{"formula": "CuAs2O4", "sg": "P42/mbc", "xc": "B3LYP", "Cu spin moment [Bohr magnetons]": 0.73}
{"formula": "Sr2CuO2Br2", "sg": "I4/mmm, #139", "xc": "revPBE+D3", "Cu spin moment [Bohr magnetons]": 0.00}